DFT results

Y3ScP4 in C2/m was studied in the RPA on formation and cohesion (on r2SCAN's orbitals), where its RPA formation energy equals -1.78 eV per atom and its atomisation energy per atom within the random phase approximation (RPA) equals 5.55 eV per atom.